Simulation summary

Compound	Functional	Remark	hop-over (roll-over) step-descent rate per path at 25 °C [s⁻¹]	hop-over (roll-over) step-descent rate per path at 100 °C [s⁻¹]	hop-over (roll-over) step-descent rate per path at 250 °C [s⁻¹]	hop-over (roll-over) step-descent rate per path at 400 °C [s⁻¹]
isolated Cu adatom at an Ru-alloyed A-type step edge on Cu(111) (Ru in alternate edge sites)	transition-state theory on RPBE with PBEsol's prefactor	the same calculation in r2SCAN+rVV10 missed its lab check on barriers; the added element's arrangement is assumed	1.7e+07	1.8e+08	2.6e+09	1.2e+10
isolated Rh adatom at an Zn-alloyed A-type step edge on Rh(111) (Zn in alternate edge sites)	transition-state theory on PBEsol	the same calculation in r2SCAN+rVV10 missed its lab check on barriers; the added element's arrangement is assumed	2e-06	0.0085	120	23000